| Formula | Space group | Case | Theory | Result |
|---|---|---|---|---|
| CoPtGeSi | Pmn21 | - | DFT (PBEsol) | average volume per atom 13.8 A^3/atom |
| MnI2 | C2/m | +3.6% uniaxial strain along [010] | mBJ | total magnetic moment per atom 0.00 Bohr magnetons per atom |